DFT results

Bi2Sr2O7 (space group Imma, #74), oxygen-site vacancy, 8h site at (0, 0.09, 0.27), in equilibrium with the host's decomposition products
functional: r2SCAN with HSE06 band edges
energy of formation for net charge +2 with the electron chemical potential at the VBM: -2.12 eV

Cu2SnS3 (space group Cc), F on S's site, site 4a at 0.37 0.09 0.12, in the growth that favours it most
functional: r2SCAN with HSE06 band edges
remark: further charges may be stable
energy of formation for net charge -1 with the electron chemical potential at the VBM: 1.69 eV
energy of formation for net charge -2 with the electron chemical potential at the VBM: 2.94 eV

Ca2SrO3 (space group P-3m1, #164), lithium substituting for calcium, at the defect's most favorable μ limit
functional: r2SCAN with HSE06 band edges
remark: further charges may be stable
energy of formation for net charge +1 with the electron chemical potential at the VBM: 2.18 eV
energy of formation for net charge 0 with the electron chemical potential at the VBM: 1.67 eV
energy of formation for net charge -1 with the electron chemical potential at the VBM: 2.66 eV

RuAsP (space group Pmn21, #31), silicon substituting for phosphorus, at the defect's most favorable μ limit
functional: r2SCAN with HSE06 band edges
energy of formation for net charge 0 with the electron chemical potential at the VBM: 1.37 eV
energy of formation for net charge -1 with the electron chemical potential at the VBM: 1.38 eV